{"compound": "orthorhombic (Pca2_1) Hf0.5Zr0.5O2(001) ferroelectric capacitor with Mo(110) electrodes at zero bias", "system": "8 cation planes thick, ordered alloy, bcc Mo strained to fit the film, single domain, polarization counted from cubic fluorite, with In in place of all the outermost cations and 1/2 O removed for each outermost cation at its top interface", "method": "r2SCAN+rVV10", "remark": "not checked against measurements; an interface reacted; such voltages were far off in lab checks, mostly with the wrong sign", "built-in voltage (top electron barrier minus bottom, at zero displacement field) [V]": 1.54}
{"compound": "shorted TiC/PbZr0.5Ti0.5O3/TiC ferroelectric capacitor (tetragonal P4mm film, all layers (001)-oriented)", "system": "16 cation planes thick, ending in (Zr,Ti)O2 below and PbO above, ordered alloy, rock-salt TiC strained to fit the film, abrupt single-domain model", "method": "RPBE on r2SCAN+rVV10 geometries", "remark": "not checked against measurements; the electrode is strained by up to 7.7%; carriers spilled into the film in r2SCAN+rVV10, so barriers and fields reflect a pinned band edge, not the interface; such voltages were far off in lab checks, mostly with the wrong sign", "built-in voltage (top electron barrier minus bottom, at zero displacement field) [V]": 0.26}